compound & space group & system & method & remark & result \\
\hline
RuCoNiAl3 & P4mm & - & HSE & - & electronic density of states near the Fermi level (within about 0.4 eV) 0.215 states/eV per atom \\
Ni3AuBi8 & R-3 & (0001)-oriented surface, 11.2 Å film & r²SCAN & doubtful: the cells may differ in a second way, such as a distortion that only some of them made, so their differences needn't come from the stated change & surface energy 0.8 J/m² \\